First-principles data

AM05 gives SrPdP (P63/mmc) an E_form of -0.99 eV per atom.
PBEsol gives tetragonal intermetallic CuPt4Ni3 (I4/mmm, #139) an E_form of -0.09 eV per atom.
LDA predicts that Cs3RbGa4H4 (Pm) (remark: doubtful: it includes the strain energy of another functional's geometry) has an E_form of -0.22 eV per atom.
LDA gives tetragonal intermetallic MnFe2PdCo2 (P4mm, #99) (remark: doubtful: it includes the strain energy of another functional's geometry) an E_form of 0.17 eV per atom.
PET-MAD-S 1.6 (machine-learned potential) gives orthorhombic BeAg2TiTe4 (beryllium silver titanium telluride) (Ama2, #40) an E_form of -0.36 eV per atom.
RPA@r²SCAN predicts that rhombohedral Rh4PdSi2 (rhodium palladium silicide) (R-3m, #166) has an E_form of -0.43 eV per atom.
PET-OMAD-S (machine-learned potential) predicts that Al6N5Sb (R3) has an E_form of -0.88 eV per atom.
vdW-DF3-opt1 gives tetragonal GeSb2Se4 (I-4m2, #119) an E_form of -0.16 eV per atom.
SCAN gives monoclinic HfTi2Si3 (hafnium titanium silicide) (C2, #5) (remark: doubtful: it includes the strain energy of another functional's geometry) an E_form of -0.77 eV per atom.
PET-MAD-S 1.6 (machine-learned potential) gives rhombohedral ordered InAs0.4Sb0.6 (R3m, #160) an E_form of -0.27 eV per atom.
SCAN+rVV10 gives monoclinic HfZrPtS6 (hafnium zirconium platinum sulfide) (Cm, #8) (remark: doubtful: it includes the strain energy of another functional's geometry) an E_form of -1.36 eV per atom.
rev-vdW-DF2 gives HfSn4S7Se3 (P3m1) an E_form of -0.68 eV per atom.
HSE06 gives rhombohedral LaScP2 (lanthanum scandium phosphide) (R-3m, #166) (remark: doubtful: it includes the strain energy of another functional's geometry) an E_form of -1.68 eV per atom.
r²SCAN+D3(BJ) predicts that tetragonal MgZrO3 (magnesium zirconium oxide) (P4mm, #99) has an E_form of -3.09 eV per atom.
r2SCAN predicts that monoclinic ordered Ge0.5Sn2.5C (Pm, #6) (remark: doubtful: it includes the strain energy of another functional's geometry) has an E_form of 0.61 eV per atom.
PET-MAD-S 1.6 (machine-learned potential) predicts that tetragonal NaCu2SbS4 (I-42m, #121) has an E_form of -0.52 eV per atom.
HSE06 predicts that HfTaAl (P63/mmc) has an E_form of -0.30 eV per atom.
LAK gives In7N2P5 (I-4m2) an E_form of -0.28 eV per atom.
HSE06 predicts that trigonal TlLiIrCl6 (thallium lithium iridium chloride) (P312, #149) (remark: doubtful: it includes the strain energy of another functional's geometry) has an E_form of -0.93 eV per atom.
r2SCAN predicts that rhombohedral intermetallic TaMoNiAl9 (R3, #146) has an E_form of -0.23 eV per atom.
MS0 predicts that rhombohedral Ga6AsBi5 (R3, #146) (remark: doubtful: it includes the strain energy of another functional's geometry) has an E_form of 0.00 eV per atom.
PET-OMat-S (machine-learned potential) predicts that tetragonal intermetallic Ta2Ru5Co (P4/mmm, #123) has an E_form of -0.18 eV per atom.
MACE-MPA-0 (machine-learned potential) gives tetragonal intermetallic Mn4FePtCo4 (P4mm, #99) an E_form of -0.02 eV per atom.
r2SCAN predicts that Sc3TiPd12 (P-3m1) has an E_form of -0.82 eV per atom.
r2SCAN predicts that monoclinic Ca2LaLuCu2Se6 (Pm, #6) has an E_form of -1.71 eV per atom.
r2SCAN predicts that TiRh5 (Cmmm) has an E_form of -0.44 eV per atom.
optB88-vdW gives orthorhombic WHfS4 (tungsten hafnium sulfide) (Cmm2, #35) an E_form of -1.26 eV per atom.
r²SCAN+D3(BJ) gives C12H4I4Se2S4 (P-1) an E_form of 0.21 eV per atom.
BEEF-vdW predicts that monoclinic TiMnO4 (titanium manganese oxide) (P21/c, #14) (remark: doubtful: it includes the strain energy of another functional's geometry) has an E_form of -2.37 eV per atom.
HSE06 predicts that trigonal Pb2CdSnSe4 (lead cadmium tin selenide) (P3m1, #156) has an E_form of -0.44 eV per atom.
PBEsol gives Cd2B2SiO7 (P-421m) an E_form of -2.17 eV per atom.
r2SCAN predicts that trigonal Zr3TaGe2 (zirconium tantalum germanide) (P-3m1, #164) has an E_form of -0.51 eV per atom.